First-principles data

rutile TiO2 with 2 B for Ti and 1 O vacancy in 16 formula units, lowest arrangement found, stress-free, space group P1, the ideal rutile cell's axes a ≤ b by PBEsol on r²SCAN+rVV10 geometries (remark: this method missed its lab check) -> optical permittivity along a 6.38, optical permittivity along b 6.48, optical permittivity along c 7.17